First-principles data

Formula & System & Functional & Remark & Surface formation energy (mean of both faces) [J/m^2] & ΔE$_{tot}$ w.r.t. the bulk P21/c phase [meV per cation] & ΔE$_{bulk}$ of the parent phase relative to the m-phase (P21/c) [meV per cation] & Absolute value of the vacuum-level discontinuity across the film [eV] \\
\hline
free-standing (110) slab of nonpolar orthorhombic (Pbcn) HfO$_{2}$ with 4 cation layers & Miller indices referred to a 4.9 × 5.7 × 5.2 Å cell, clean surface & r2SCAN+rVV10 & not checked against measurements & 1.82 & 676.7 & 120.4 & 0.00 \\